formula & symmetry & system & method & result \\
\hline
orthorhombic CuMnVO$_{4}$ & Cmcm, orthorhombic & gap: HSE06, wavelength: 589, thickness: 500 & an independent-particle absorption spectrum (r2SCAN+U, shifted to HSE06's gap) & calculated offset of the absorption edge above E$_{g}$ 0.10 eV; 589 nm refractive index 2.67; birefringence at a wavelength of 589 nm 0.684 \\
ZnSiF6 & R-3 & - & HSE06 hybrid DFT & calculated electronic band gap 8.60 eV \\
tetragonal LiCuAl$_{2}$Te$_{4}$ & I$\bar{4}$, tetragonal & - & HSE06 hybrid DFT & calculated direct gap E$_{g}$^dir 2.63 eV \\
Cu2Ga2SeS3 & C2 & - & r2SCAN meta-GGA & crystal density 4.74 g/cm³; signed distance to the hull of all other phases (positive above) 5 meV per atom; cohesive energy 3.77 eV per atom \\
SrCe2N3 & P63/mmc & (10-10) surface & r2SCAN meta-GGA & surface energy σ 0.91 J m-2 \\
monoclinic Sn$_{3}$WO$_{6}$ & C2/c, monoclinic & gap: HSE06, wavelength: 405, thickness: 500 & r2SCAN with spin-orbit coupling, by independent particles and with the shift to HSE06's gap, at long wavelengths & independent-particle refractive index with SOC in the long-wavelength limit 2.37; static birefringence Δn (IPA, with SOC) 0.099 \\
CrSi2-type TaGe$_{2}$ & - & - & r2SCAN meta-GGA & intermediate-to-maximum principal plasma frequency ratio 0.98; α$_{sol}$ (flat surface) 44 %; visible light transmittance of a film 10 nm thick 12 %; −Re(ε)/Im(ε) at a wavelength of 633 nm 0.00; spectral reflectance at 633 nm 55 %; reflectivity difference ΔR between polarisations at λ = 633 nm 4 points \\
orthorhombic ZnBe$_{2}$S$_{3}$(010) surface & Fdd2, orthorhombic & - & r2SCAN+rVV10 & surface energy σ 0.77 J m-2 \\
orthorhombic MgAl$_{2}$SiN$_{4}$ & Pmn2$_{1}$, orthorhombic & - & DD-RSH-CAM & calculated electronic band gap 6.56 eV \\
hexagonal Zr$_{4}$InC$_{3}$ & P6$_{3}$/mmc, hexagonal & - & r2SCAN meta-GGA & average volume per atom 15.8 A^3/atom \\
trigonal MgZnSeS & P3m1, trigonal & - & Boltzmann equation in r2SCAN+rVV10 & lattice thermal conductivity anisotropy ratio κ$_{max}$/κ$_{min}$ at 300 K (BTE, r2SCAN) 1.39; smallest eigenvalue of the κ$_{L}$ tensor at 300 K (r2SCAN-BTE) 13.65 W/(m K); r2SCAN+vdW average phonon linewidth-to-frequency ratio at 300 K 1.0 %; average lattice thermal conductivity at 300 K from the Boltzmann transport equation with r2SCAN 17.15 W/(m K) \\
orthorhombic Ca$_{2}$Pt$_{2}$Ag(101) surface & Immm, orthorhombic & - & r2SCAN meta-GGA & surface energy σ 1.03 J m-2 \\
tetragonal Cu$_{2}$BeSiTe$_{4}$ & I$\bar{4}$2m, tetragonal & - & r2SCAN meta-GGA & ε$_{∞}$ (r2SCAN) 10.71 \\
L11 NiCu & - & - & revTPSS & average volume per atom 10.7 A^3/atom \\
Tb6Ni2Hg & Immm & (100) surface, no spin & r2SCAN meta-GGA & surface energy σ 1.08 J m-2 \\
monoclinic CaLaFeMoO$_{6}$ & P2$_{1}$, monoclinic & - & derived from displacements and Berry phases for the dielectric response (r2SCAN+U) & mean polar phonon frequency 204 cm^-1 \\